DFT results

K6AuI5 (C2/m) / r²SCAN+rVV10 / n(K 3p) per atom summed over filled states 6.0 / occupied K 3p band centre relative to the VBM -12.47 eV / n(Au 5d) per atom summed over filled states 10 / occupied Au 5d band centre relative to the VBM -0.85 eV / n(I 5p) per atom summed over filled states 5.7 / occupied I 5p band centre relative to the VBM -0.84 eV
GaSb4Te7 (P-3m1) / r²SCAN+rVV10 / n(Te 5s) per atom summed over filled states 1.8 / occupied Te 5s band centre relative to EF -11.29 eV / n(Te 5p) per atom summed over filled states 4.2 / occupied Te 5p band centre relative to EF -2.83 eV
YRh4Sn6 (I-42m) / DFT (r2SCAN) / n(Sn 5p) per atom summed over filled states 2.5 / occupied Sn 5p band centre relative to EF -3.64 eV
Ba2Mg3GaSn4 (P-4m2) / DFT (r2SCAN) / n(Sn 5s) per atom summed over filled states 1.6 / occupied Sn 5s band centre relative to EF -7.32 eV / n(Sn 5p) per atom summed over filled states 3.7 / occupied Sn 5p band centre relative to EF -2.21 eV
K3In2RhO6 (C2/m) / DFT (r2SCAN) / n(K 3p) per atom summed over filled states 5.9 / occupied K 3p band centre relative to the VBM -13.68 eV / n(In 5s) per atom summed over filled states 0.6 / occupied In 5s band centre relative to the VBM -5.47 eV / n(In 5p) per atom summed over filled states 0.7 / occupied In 5p band centre relative to the VBM -4.02 eV
Ta5Ga2Ge (I4/mcm) / DFT (r2SCAN) / n(Ge 4s) per atom summed over filled states 1.2 / occupied Ge 4s band centre relative to EF -10.19 eV / n(Ge 4p) per atom summed over filled states 2.9 / occupied Ge 4p band centre relative to EF -4.54 eV
Ba6GaGe2 (Immm) / DFT (r2SCAN) / n(Ge 4s) per atom summed over filled states 1.7 / occupied Ge 4s band centre relative to EF -7.24 eV / n(Ge 4p) per atom summed over filled states 4.0 / occupied Ge 4p band centre relative to EF -1.05 eV
Sr2LaPaAs4 (P2/m) / r²SCAN+rVV10 / n(La 5d) per atom summed over filled states 1.9 / n(La 4f) per atom summed over filled states 0.2 / occupied La 4f band centre relative to the VBM -1.02 eV / n(Pa 6d) per atom summed over filled states 2.9 / n(Pa 5f) per atom summed over filled states 1.6 / occupied Pa 5f band centre relative to the VBM -1.00 eV
β-Tl2UO2(TeO3)2 / r²SCAN+rVV10 / n(O 2p) per atom summed over filled states 4.7 / occupied O 2p band centre relative to the VBM -2.67 eV
Ti4Mo2Si5 (Ibam) / DFT (r2SCAN) / n(Ti 3d) per atom summed over filled states 3.0 / occupied Ti 3d band centre relative to EF -1.94 eV / n(Mo 4d) per atom summed over filled states 5.6 / occupied Mo 4d band centre relative to EF -2.75 eV / n(Si 3p) per atom summed over filled states 2.9 / occupied Si 3p band centre relative to EF -3.68 eV
yavapaiite-type BaMo(PO4)2 / r²SCAN+U / n(Ba 5p) per atom summed over filled states 6.0 / occupied Ba 5p band centre relative to the VBM -11.31 eV / n(Mo 4d) per atom summed over filled states 3.7 / occupied Mo 4d band centre relative to the VBM -3.89 eV / n(P 3p) per atom summed over filled states 1.0 / occupied P 3p band centre relative to the VBM -6.10 eV
La8RhAu5 (I-4) / DFT (r2SCAN) / n(Au 5d) per atom summed over filled states 9.5 / occupied Au 5d band centre relative to EF -5.11 eV
TiV7O12 (P1) / r²SCAN+U / n(Ti 3d) per atom summed over filled states 1.9 / occupied Ti 3d band centre relative to the VBM -5.81 eV / n(V 3d) per atom summed over filled states 3.2 / occupied V 3d band centre relative to the VBM -2.80 eV / n(O 2p) per atom summed over filled states 5.0 / occupied O 2p band centre relative to the VBM -5.21 eV
Ba4MgAg (P4/mmm) / DFT (r2SCAN) / n(Ba 5p) per atom summed over filled states 6.0 / occupied Ba 5p band centre relative to EF -14.54 eV / n(Ag 4d) per atom summed over filled states 9.9 / occupied Ag 4d band centre relative to EF -4.74 eV
C9H10AgNO2 (P2_1) / r²SCAN+rVV10 / n(N 2p) per atom summed over filled states 4.1 / occupied N 2p band centre relative to the VBM -5.78 eV / n(H 1s) per atom summed over filled states 0.7 / occupied H 1s band centre relative to the VBM -5.88 eV
Nd3Pt2 (R-3) / DFT (r2SCAN) / n(Nd 5d) per atom summed over filled states 2.1 / occupied Nd 5d band centre relative to EF -2.26 eV / n(Pt 5d) per atom summed over filled states 9.0 / occupied Pt 5d band centre relative to EF -3.55 eV